formula	case	theory	remark	Cu 2p3/2 BE (vs. E$_{F}$, one-point calibration to experiment) [eV]	XPS chemical shift of Cu 2p3/2 from the substrate component [eV]
clean Cu(111) surface	surface Cu atom (bonded to 9 Cu, and to 2 O and Ru of the adsorbate; 0.2 Å below the adsorbate-free surface's top heavy atom) beside the adsorbed product of the step RuO4 → RuO3* + O*, coverage 1.14 per nm²	RPBE ΔSCF on r2SCAN+rVV10 geometries	its lab check passed, but had no case like this; the product may have lower forms	932.64	-0.17